Interstitial Ar at the perfect screw dislocation in elemental silicon in Fd-3m (Burgers vector 1/2⟨110⟩, line along ⟨110⟩, core structure: glide set, reconstructed with a double period, one defect per 15.4 Å of line) was studied in r²SCAN, where its d_NN(Ar), bulk, q = 0 equals 2.55 Å, its net charge on the argon atom from Löwdin population analysis, for the bulk defect with total charge 0 equals 0.30 e and its bulk defect relaxation volume (q = 0) equals 25.0 Å³.